Relaxed structures from a DFT study of interstitial H near the interface of amorphous HfO2 on amorphous Al2O3

They can include metastable forms and reference structures, such as a clean host or a free molecule. Learned potentials proposed many of the starting structures, and made any amorphous part.

A periodic cell (Al52HHf40O158, charge -1), relaxed in r2SCAN:
251
Lattice="11 0 0 0 11 0 0 0 23.3476" pbc="T T T"
O 0.748 4.527 0.158
Hf 0.031 6.564 0.206
Hf 4.692 2.316 0.444
Hf 1.176 9.505 0.369
O 2.402 0.174 0.549
O 9.667 3.079 0.537
O 3.734 5.46 0.52
O 7.12 7.254 0.643
Hf 8.159 1.847 0.809
Hf 4.515 9.991 0.956
O 10.079 8.261 1.145
Hf 8.067 8.941 1.101
O 1.728 7.586 1.155
O 4.412 7.831 1.307
O 8.589 10.987 1.486
O 7.476 4.969 1.592
O 0.994 1.952 1.697
Hf 5.345 5.834 1.847
O 6.313 9.827 1.792
O 4.396 1.178 2.015
O 5.061 3.776 1.961
O 10.191 5.682 2.03
Hf 0.075 3.794 2.161
O 0.912 9.816 2.39
O 7.048 1.766 2.621
O 3.455 9.948 2.641
Hf 2.354 0.733 2.769
O 1.642 4.406 3.074
Hf 2.894 8.011 3.054
Hf 10.675 8.255 3.156
O 8.446 9.019 3.174
Hf 8.419 5.266 3.338
O 3.903 6.294 3.313
Hf 7.389 10.894 3.372
O 6.597 6.465 3.497
O 9.548 3.498 3.554
Hf 5.282 2.649 3.67
O 1.216 7.131 3.721
O 3.471 1.849 4.146
O 9.42 6.949 4.216
O 7.085 3.97 4.351
O 8.961 0.554 4.494
O 1.258 0.855 4.458
O 4.503 4.253 4.606
Hf 2.588 5.195 4.624
Hf 7.46 7.934 4.748
O 6.343 9.745 4.707
O 3.216 8.549 4.934
O 10.782 9.126 4.976
Hf 8.392 2.51 5.072
O 6.451 1.567 5.165
Hf 10.765 0.083 5.494
O 1.897 3.542 5.596
Hf 5.718 5.554 5.656
O 7.747 6.05 5.772
O 5.747 7.584 5.866
Hf 4.631 9.288 6.022
O 4.169 0.271 6.066
Hf 2.617 1.634 6.108
O 1.336 6.071 6.11
O 10.268 2.06 6.2
O 10.068 5.126 6.192
Hf 10.52 7.209 6.157
O 8.565 8.625 6.238
O 3.817 5.859 6.49
O 1.401 0.022 6.844
O 8.101 3.193 6.919
O 4.34 2.842 6.98
Hf 0.66 4.166 7.069
Hf 5.649 1.254 7.189
O 0.926 8.209 7.366
O 9.898 10.614 7.413
O 7.732 0.829 7.545
O 6.288 5.035 7.548
Hf 8.428 5.126 7.525
Hf 7.927 9.835 7.627
Hf 2.575 6.936 7.727
O 5.883 10.134 7.659
O 1.606 2.441 7.841
O 9.566 6.976 7.923
O 3.71 8.703 7.857
Hf 9.432 1.799 8.108
O 10.06 3.81 8.431
Hf 0.636 9.942 8.399
O 1.52 5.326 8.487
O 3.859 0.826 8.613
Hf 4.859 4.052 8.595
O 5.997 2.396 8.907
O 4.102 5.918 9.246
O 10.963 0.809 9.39
O 8.438 9.265 9.414
Hf 4.301 9.992 9.406
Hf 2.201 1.686 9.621
O 8.414 5.489 9.583
O 2.133 10.367 9.729
O 3.243 3.517 9.775
O 8.876 2.2 10.047
O 2.265 7.301 9.993
Hf 9.432 7.335 9.963
O 5.826 8.515 9.969
O 0.018 8.658 9.952
O 5.916 0.014 10.344
O 0.838 3.613 10.443
Hf 2.178 5.204 10.422
Hf 9.636 4.048 10.542
O 5.703 4.033 10.791
Hf 4.534 7.184 10.782
Hf 5.617 1.951 10.875
O 10.626 5.993 11.025
Hf 7.237 9.64 11.071
O 3.755 1.417 11.224
O 3.673 9.013 11.203
Hf 10.184 0.861 11.344
Hf 1.56 8.907 11.373
O 1.321 1.357 11.579
O 8.318 7.876 11.553
O 8.242 0.289 11.788
Al 6.577 4.858 12.047
O 3.402 5.976 11.981
O 6.099 6.572 12.021
O 8.325 4.574 12.068
O 10.978 10.104 12.101
O 10.27 2.761 12.163
Al 1.018 3.069 12.165
Al 2.796 1.087 12.71
O 6.461 2.07 12.709
O 1.266 4.759 12.732
Al 0.089 6.085 12.755
O 1.253 7.423 12.789
O 6.67 9.221 12.997
Al 7.263 7.505 13.056
O 2.135 10.381 13.2
Al 8.095 1.297 13.374
O 2.329 2.721 13.379
O 9.829 0.724 13.644
Al 2.829 6.536 13.592
O 4.266 0.572 13.669
O 6.667 4.679 13.835
Al 8.491 4.5 13.948
Al 0.327 10.634 13.874
O 10.006 5.549 13.974
H 8.592 7.252 13.955
O 3.508 8.169 14.031
Al 5.606 1.54 14.201
O 8.643 2.77 14.296
Al 3.553 9.981 14.309
O 4.364 5.832 14.534
O 6.99 0.477 14.568
Al 1.715 3.965 14.634
Al 6.718 9.717 14.726
O 6.515 7.452 14.83
O 0.866 1.119 14.885
Al 10.266 2.08 14.88
O 1.946 5.776 15.009
Al 5.481 4.636 15.125
Al 4.768 7.529 15.115
O 0.03 3.668 15.228
O 10.765 9.636 15.203
O 5.285 2.836 15.36
O 5.075 9.543 15.384
O 8.132 9.246 15.656
O 8.398 5.215 15.765
Al 8.14 7.367 15.79
O 2.989 10.768 15.8
Al 10.316 5.343 15.892
Al 2.165 1.306 16.05
O 2.542 3.127 15.975
O 9.905 7.169 16.175
O 9.639 1.217 16.305
Al 9.269 10.436 16.361
Al 0.004 8.481 16.506
Al 2.23 6.246 16.77
O 4.202 7.351 16.765
O 5.873 4.892 16.889
Al 4.298 10.331 17.019
Al 5.524 2.436 17.143
O 1.572 7.917 17.134
O 0.63 5.502 17.151
O 5.245 0.769 17.295
Al 7.731 4.675 17.343
O 7.257 2.862 17.387
O 7.322 7.2 17.458
O 7.997 0.027 17.637
Al 8.549 1.698 17.575
O 10.316 9.729 17.635
O 2.418 1.532 17.762
Al 2.539 3.363 17.768
Al 5.589 7.649 17.819
O 9.539 4.318 17.944
O 3.148 5.167 17.873
O 5.489 9.37 18.054
O 2.923 10.082 18.234
O 4.392 3.173 18.407
Al 4.886 4.997 18.422
Al 2.084 8.651 18.665
Al 6.857 10.271 18.7
Al 0.069 5.048 18.816
O 1.127 3.567 18.868
O 7.601 5.149 19.091
O 9.152 2.024 19.171
O 5.294 6.595 19.174
Al 7.973 6.982 19.239
Al 10.66 10.39 19.244
Al 2.617 0.525 19.278
O 9.693 6.876 19.456
O 7.62 8.873 19.507
O 0.798 0.663 19.593
Al 8.814 3.837 19.593
O 0.649 8.99 19.661
O 1.081 6.234 19.842
O 3.02 7.923 19.941
O 6.676 0.435 20.107
Al 0.917 2.383 20.18
O 2.691 2.04 20.272
O 5.33 4.45 20.269
Al 3.952 3.224 20.368
Al 10.976 7.531 20.399
O 9.41 10.751 20.407
Al 8.247 1.276 20.537
O 10.285 4.16 20.556
O 3.735 10.67 20.565
Al 2.63 6.299 20.722
O 7.802 3.039 20.848
Al 5.702 6.108 20.972
O 7.244 6.998 21.007
O 2.953 4.542 21.105
Al 3.945 8.898 21.136
Al 7.22 8.734 21.214
Al 5.252 0.328 21.258
O 5.035 2.26 21.419
Al 6.356 3.508 21.628
O 5.628 9.39 21.554
O 4.303 6.985 21.71
O 0.48 2.409 21.94
O 0.007 8.05 22.121
Al 9.522 10.621 22.146
O 8.476 1.025 22.318
Al 10.37 3.858 22.36
O 6.364 5.112 22.417
O 1.91 6.359 22.385
O 8.35 9.32 22.455
O 9.422 5.522 22.725
O 3.084 8.977 22.779
Al 2.492 4.578 22.881
O 0.052 10.933 22.912
O 5.163 0.421 23.042
O 2.823 2.82 23.239
Al 1.357 1.574 23.297
O 6.618 2.742 23.292
Al 7.759 5.727 23.329
Al 3.29 7.162 23.338

A periodic cell (Al52HHf40O158, charge +1), relaxed in r2SCAN:
251
Lattice="11 0 0 0 11 0 0 0 23.3476" pbc="T T T"
Al 3.3 7.179 0.027
O 0.741 4.538 0.141
Hf 0.039 6.585 0.206
Hf 4.673 2.303 0.443
Hf 1.18 9.525 0.358
O 2.397 0.194 0.544
O 9.657 3.103 0.506
O 3.741 5.466 0.531
O 7.142 7.292 0.618
Hf 8.164 1.857 0.804
Hf 4.519 10.008 0.979
O 10.084 8.281 1.116
Hf 8.086 8.975 1.068
O 1.729 7.619 1.176
O 4.42 7.833 1.337
O 8.6 0.008 1.488
O 7.465 4.983 1.576
O 0.968 1.961 1.672
O 6.325 9.844 1.784
Hf 5.341 5.825 1.857
O 4.407 1.149 2.006
O 5.048 3.765 1.965
O 10.194 5.7 2.012
Hf 0.07 3.801 2.138
O 0.872 9.86 2.371
O 7.067 1.777 2.634
O 3.424 9.945 2.645
Hf 2.329 0.732 2.744
O 1.645 4.42 3.038
Hf 2.892 8.007 3.07
Hf 10.665 8.28 3.128
O 8.448 9.023 3.154
Hf 8.417 5.27 3.314
O 3.906 6.289 3.337
Hf 7.39 10.893 3.36
O 9.539 3.497 3.518
O 6.597 6.464 3.486
Hf 5.284 2.639 3.666
O 1.194 7.149 3.728
O 3.471 1.83 4.123
O 9.404 6.952 4.195
O 7.08 3.976 4.336
O 1.237 0.874 4.431
O 8.957 0.561 4.499
O 4.489 4.227 4.622
Hf 2.58 5.178 4.601
Hf 7.442 7.934 4.725
O 6.346 9.749 4.711
O 3.195 8.555 4.949
Hf 8.377 2.52 5.039
O 10.772 9.132 4.957
O 6.446 1.572 5.174
Hf 10.755 0.081 5.46
O 1.883 3.519 5.547
Hf 5.682 5.551 5.66
O 7.711 6.055 5.776
O 5.725 7.58 5.842
Hf 4.624 9.281 6.019
O 4.178 0.271 6.079
Hf 2.617 1.63 6.058
O 10.028 5.082 6.115
O 1.307 6.033 6.082
Hf 10.517 7.174 6.081
O 10.288 2.079 6.202
O 8.565 8.6 6.22
O 3.789 5.854 6.495
O 1.436 0.011 6.795
O 8.083 3.169 6.903
O 4.317 2.813 7.03
Hf 0.621 4.116 6.995
Hf 5.646 1.242 7.197
O 0.907 8.188 7.331
O 9.913 10.605 7.388
O 6.239 4.998 7.55
Hf 8.39 5.114 7.463
O 7.731 0.822 7.572
Hf 7.934 9.83 7.588
Hf 2.531 6.915 7.708
O 5.89 10.09 7.677
O 1.626 2.43 7.813
O 9.587 6.918 7.865
O 3.699 8.663 7.855
Hf 9.436 1.796 8.072
Hf 0.698 9.939 8.326
O 10.024 3.814 8.397
O 1.476 5.271 8.437
Hf 4.829 4.028 8.642
O 3.933 0.741 8.657
O 6.004 2.383 8.93
O 0.05 0.812 9.283
O 4.071 5.914 9.31
O 8.413 9.245 9.382
Hf 4.348 9.871 9.414
O 8.351 5.507 9.545
Hf 2.295 1.629 9.552
O 2.172 10.299 9.734
O 3.11 3.534 9.764
Hf 9.469 7.389 9.849
O 2.071 7.271 9.936
O 5.853 8.413 10.05
O 10.968 8.784 9.955
O 8.991 2.171 10.092
Hf 9.532 4.136 10.446
Hf 2.042 5.229 10.368
O 5.956 10.93 10.401
O 0.587 3.732 10.65
O 5.645 3.977 10.817
Hf 5.692 1.876 10.887
Hf 4.624 7.04 10.886
O 10.553 6.052 10.972
Hf 7.298 9.588 11.099
Hf 10.288 0.775 11.194
O 3.821 1.462 11.222
O 3.667 8.847 11.184
Hf 1.563 8.862 11.33
O 1.379 1.433 11.45
O 8.436 7.854 11.517
O 8.397 0.194 11.889
O 3.221 5.934 11.998
O 6.235 6.42 12.029
O 8.342 4.275 12.092
Al 6.595 4.672 12.086
O 10.965 10.147 12.19
Al 0.834 3.05 12.277
Al 2.804 1.199 12.666
O 6.539 2.008 12.718
O 10.339 2.146 12.663
Al 10.746 6.232 12.752
O 1.118 7.406 12.788
Al 7.532 7.286 12.987
O 6.838 9.049 13.001
O 0.63 4.713 13.058
O 2.192 10.46 13.112
Al 8.196 1.164 13.444
O 2.245 2.85 13.352
O 9.082 6.264 13.546
Al 2.746 6.604 13.608
O 4.256 0.667 13.691
O 6.629 4.555 13.873
Al 0.366 10.636 13.885
Al 8.411 4.441 14.038
O 3.546 8.188 13.957
Al 5.657 1.549 14.217
Al 3.617 10.011 14.196
O 9.606 0.202 14.401
O 8.608 2.677 14.383
O 4.392 5.867 14.467
O 6.975 0.409 14.589
Al 1.513 4.079 14.649
Al 6.831 9.639 14.677
O 6.763 7.317 14.758
O 0.846 1.133 14.865
Al 10.236 2.086 14.968
O 1.948 5.823 15.044
Al 4.879 7.528 15.015
Al 5.407 4.62 15.132
O 0.638 9.3 15.11
O 10.806 3.824 15.296
O 5.158 9.476 15.279
O 5.237 2.823 15.394
H 1.51 9.598 15.471
O 8.266 9.177 15.634
O 2.969 10.693 15.736
O 8.41 5.161 15.812
Al 8.184 7.329 15.927
Al 2.192 1.321 16.005
O 2.365 3.171 15.962
O 9.944 7.074 16.201
Al 9.16 10.682 16.218
Al 10.213 5.147 16.436
O 9.779 1.43 16.549
Al 0.021 8.4 16.569
O 4.274 7.372 16.675
Al 2.246 6.238 16.796
O 5.832 4.935 16.883
Al 4.316 10.266 16.968
O 5.218 0.728 17.239
Al 5.484 2.396 17.165
O 1.598 7.879 17.198
O 0.695 5.484 17.328
O 7.199 2.893 17.439
Al 7.603 4.693 17.366
O 10.342 9.854 17.375
O 7.329 7.171 17.498
O 7.962 0.113 17.565
O 2.484 1.528 17.71
Al 8.535 1.791 17.658
Al 2.514 3.37 17.762
Al 5.58 7.635 17.814
O 3.166 5.16 17.867
O 9.55 4.389 17.958
O 5.539 9.36 18
O 2.951 10.059 18.186
O 4.385 3.168 18.408
Al 4.869 4.99 18.449
Al 2.095 8.662 18.692
Al 6.873 10.3 18.673
O 1.143 3.536 18.93
Al 0.15 5.048 19.024
O 7.59 5.169 19.103
Al 10.638 10.44 19.091
Al 2.678 0.511 19.229
O 9.146 2.122 19.231
O 5.254 6.606 19.173
Al 7.989 7.007 19.273
O 0.843 0.634 19.51
O 9.708 6.904 19.464
O 7.66 8.913 19.481
O 0.566 9.004 19.52
Al 8.797 3.908 19.646
O 1.107 6.286 19.93
O 2.997 7.975 19.996
O 6.689 0.479 20.072
Al 0.973 2.298 20.182
O 2.73 2.003 20.263
O 5.328 4.461 20.268
O 9.435 10.808 20.325
Al 3.95 3.231 20.387
Al 10.98 7.591 20.409
O 3.767 10.669 20.526
Al 8.244 1.326 20.562
O 10.267 4.297 20.558
Al 2.665 6.34 20.785
O 7.826 3.097 20.919
Al 5.701 6.123 20.978
O 7.234 7.032 20.979
O 2.956 4.557 21.116
Al 5.266 0.344 21.246
Al 7.244 8.769 21.195
Al 3.967 8.925 21.162
O 5.048 2.272 21.419
O 5.658 9.416 21.525
Al 6.352 3.529 21.663
O 4.308 6.999 21.72
O 0.459 2.433 21.893
O 0.069 8.121 22.115
Al 9.568 10.637 22.072
O 8.491 1.015 22.31
Al 10.366 3.896 22.35
O 6.371 5.143 22.414
O 1.925 6.377 22.429
O 8.402 9.336 22.409
O 9.427 5.571 22.72
O 3.115 8.996 22.802
Al 2.493 4.585 22.897
O 0.084 10.973 22.862
O 5.146 0.417 23.026
O 2.808 2.821 23.224
Al 1.327 1.575 23.275
O 6.602 2.742 23.31
Al 7.765 5.758 23.331

A periodic cell (Al52HHf40O158, net moment 1 μB), relaxed in r2SCAN:
251
Lattice="11 0 0 0 11 0 0 0 23.3476" pbc="T T T"
Al 3.318 7.171 0.008
O 0.76 4.527 0.157
Hf 0.057 6.568 0.241
Hf 1.198 9.513 0.348
Hf 4.698 2.309 0.444
O 2.419 0.182 0.538
O 9.672 3.092 0.523
O 3.766 5.462 0.524
O 7.137 7.259 0.646
Hf 8.171 1.854 0.803
Hf 4.531 9.996 0.965
Hf 8.081 8.949 1.081
O 1.755 7.613 1.162
O 10.078 8.253 1.154
O 4.435 7.836 1.317
O 8.609 10.994 1.476
O 7.486 4.97 1.595
O 0.994 1.949 1.688
O 6.332 9.834 1.792
Hf 5.362 5.83 1.854
O 4.408 1.167 2.014
O 5.071 3.77 1.961
O 10.195 5.661 2.025
Hf 0.083 3.784 2.16
O 0.904 9.859 2.368
O 7.063 1.772 2.617
O 3.456 9.948 2.646
Hf 2.358 0.733 2.759
O 1.655 4.415 3.056
Hf 2.904 8.01 3.057
Hf 10.678 8.324 3.16
O 8.46 9.034 3.167
Hf 8.444 5.271 3.332
O 3.914 6.293 3.315
Hf 7.411 10.903 3.361
O 6.613 6.465 3.505
O 9.562 3.498 3.557
Hf 5.292 2.645 3.667
O 1.202 7.171 3.698
O 3.481 1.848 4.14
O 9.434 6.963 4.205
O 7.103 3.984 4.357
O 8.973 0.58 4.498
O 1.264 0.874 4.452
O 4.52 4.248 4.605
Hf 2.605 5.186 4.611
Hf 7.473 7.941 4.738
O 6.367 9.76 4.708
O 3.213 8.543 4.944
O 10.784 9.163 4.984
Hf 8.397 2.53 5.08
O 6.463 1.582 5.169
Hf 10.771 0.115 5.489
O 1.908 3.536 5.584
Hf 5.733 5.565 5.642
O 7.76 6.067 5.788
O 5.761 7.596 5.854
Hf 4.645 9.297 5.997
O 4.181 0.278 6.062
Hf 2.631 1.64 6.101
O 1.319 6.07 6.059
Hf 10.504 7.199 6.131
O 10.286 2.097 6.22
O 10.049 5.114 6.187
O 8.588 8.621 6.231
O 3.817 5.885 6.446
O 1.414 0.033 6.837
O 8.104 3.199 6.939
O 4.355 2.843 6.98
Hf 0.64 4.147 7.031
Hf 5.663 1.254 7.176
O 0.91 8.212 7.339
O 9.903 10.63 7.408
O 7.741 0.834 7.539
O 6.287 5.045 7.544
Hf 8.42 5.13 7.541
Hf 7.934 9.841 7.602
Hf 2.573 6.96 7.657
O 5.89 10.131 7.655
O 1.604 2.444 7.842
O 3.708 8.714 7.819
O 9.563 6.958 7.921
Hf 9.429 1.819 8.119
O 1.513 5.346 8.417
Hf 0.632 9.948 8.365
O 10.072 3.825 8.462
O 3.866 0.826 8.617
Hf 4.888 4.033 8.597
O 6.012 2.373 8.908
O 4.106 5.898 9.238
O 10.957 0.818 9.394
O 8.428 9.247 9.389
Hf 4.3 9.978 9.373
Hf 2.21 1.682 9.612
O 8.407 5.481 9.629
O 3.232 3.516 9.718
O 2.132 10.382 9.706
O 2.313 7.336 9.943
Hf 9.44 7.348 9.93
O 0.021 8.681 9.937
O 5.804 8.471 9.965
O 8.87 2.226 10.063
Hf 2.191 5.214 10.303
O 5.9 10.986 10.335
O 0.839 3.674 10.502
Hf 9.629 4.06 10.575
O 5.719 3.994 10.785
Hf 4.476 7.182 10.778
Hf 5.62 1.917 10.872
O 10.712 6.019 10.919
Hf 7.226 9.62 11.037
O 3.743 1.464 11.227
O 3.678 9.042 11.2
Hf 10.186 0.86 11.337
Hf 1.578 8.98 11.329
O 8.303 7.852 11.536
O 1.313 1.39 11.584
O 8.246 0.256 11.763
O 3.318 5.908 11.968
O 6.036 6.519 12.027
Al 6.541 4.82 12.061
O 10.978 10.115 12.104
O 10.241 2.737 12.19
Al 0.981 3.104 12.199
O 8.327 4.594 12.203
Al 0.138 6.259 12.633
Al 2.781 1.147 12.717
O 6.458 2.009 12.712
O 1.379 7.484 12.72
O 0.976 4.759 12.947
Al 7.204 7.471 12.976
O 6.675 9.198 12.967
O 2.117 10.429 13.22
Al 8.066 1.206 13.363
O 2.303 2.802 13.391
O 4.257 0.581 13.635
Al 2.837 6.567 13.594
H 9.449 6.754 13.634
O 9.797 0.687 13.673
O 6.472 4.524 13.85
Al 0.322 10.637 13.884
O 8.491 6.696 13.966
O 3.532 8.198 14.017
Al 8.233 4.399 14.059
Al 5.604 1.499 14.211
O 8.55 2.695 14.307
Al 3.546 10.016 14.302
O 4.337 5.844 14.533
O 6.966 0.405 14.578
Al 1.564 4.085 14.644
Al 6.712 9.626 14.725
O 6.498 7.529 14.814
O 0.824 1.184 14.884
Al 10.198 2.095 14.867
O 1.938 5.853 15.044
Al 4.753 7.536 15.116
O 10.817 3.83 15.196
Al 5.308 4.545 15.158
O 10.8 9.591 15.206
O 5.189 2.727 15.445
O 5.056 9.562 15.402
O 8.192 9.186 15.608
O 8.405 5.033 15.784
Al 8.158 7.324 15.772
O 3.022 10.86 15.791
Al 2.137 1.366 16.043
O 2.371 3.212 15.995
O 9.917 7.025 16.215
O 9.645 1.216 16.317
Al 10.229 5.149 16.401
Al 9.281 10.413 16.351
Al 10.991 8.409 16.509
Al 2.275 6.261 16.803
O 4.175 7.311 16.758
O 5.809 4.873 16.881
Al 4.29 10.312 17.022
Al 5.496 2.35 17.224
O 1.562 7.901 17.162
Al 7.598 4.664 17.339
O 0.723 5.459 17.313
O 7.224 2.841 17.405
O 7.324 7.119 17.417
O 5.313 0.675 17.497
Al 8.52 1.665 17.567
O 10.304 9.679 17.628
O 7.988 10.996 17.596
O 2.47 1.563 17.752
Al 2.509 3.398 17.792
Al 5.581 7.596 17.804
O 9.591 4.372 17.937
O 3.167 5.159 17.918
O 5.461 9.3 18.026
O 2.905 10.074 18.202
O 4.392 3.154 18.439
Al 4.879 4.967 18.47
Al 6.769 10.314 18.641
Al 2.083 8.647 18.681
O 1.145 3.537 18.959
Al 0.143 5.041 19.005
O 9.145 2.05 19.142
O 7.61 5.135 19.07
O 5.312 6.57 19.174
Al 7.987 7.002 19.228
Al 10.666 10.371 19.225
Al 2.661 0.512 19.255
O 7.592 8.894 19.444
O 9.706 6.908 19.481
O 0.829 0.634 19.55
Al 8.811 3.845 19.587
O 0.658 8.992 19.678
O 1.099 6.258 19.944
O 3.045 7.924 19.939
O 6.691 0.441 20.101
Al 0.973 2.303 20.207
O 2.727 1.991 20.305
O 5.342 4.444 20.284
Al 3.958 3.21 20.4
Al 10.982 7.557 20.448
O 9.432 10.773 20.393
Al 8.257 1.279 20.528
O 3.776 10.654 20.53
O 10.254 4.242 20.552
O 7.821 3.043 20.85
Al 2.675 6.316 20.766
Al 5.732 6.111 20.979
O 7.262 7.02 20.975
O 2.968 4.54 21.119
Al 3.976 8.899 21.132
Al 7.244 8.763 21.168
Al 5.274 0.324 21.259
O 5.058 2.256 21.43
Al 6.378 3.508 21.64
O 5.655 9.394 21.551
O 4.325 6.981 21.71
O 0.472 2.425 21.923
Al 9.542 10.636 22.138
O 0.055 8.086 22.161
O 8.484 1.029 22.31
Al 10.376 3.887 22.358
O 6.411 5.123 22.405
O 1.941 6.363 22.421
O 8.377 9.322 22.429
O 9.448 5.553 22.731
O 3.117 8.982 22.776
Al 2.509 4.581 22.899
O 0.077 10.959 22.894
O 5.176 0.417 23.041
O 2.828 2.819 23.238
Al 1.353 1.572 23.291
O 6.625 2.749 23.299
Al 7.786 5.735 23.343
